Formula	Space group	Theory	Result
pyrochlore Mn2Sc2O7	-	HSE06	calculated energy gap 2.95 eV
Mn3V2O8	Cmce	r2SCAN+U	rigidity modulus 50 GPa; tensile modulus 132 GPa